Calculated properties

According to PBE+D3(BJ), orthorhombic Cs₂Au₂I₅Br in Fmm2 (remark: doubtful: it includes the strain energy of another functional's geometry) has an energy of mixing from CsAuBr3 and CsAuI3 in the I4/mmm structure of 3.158 meV/atom.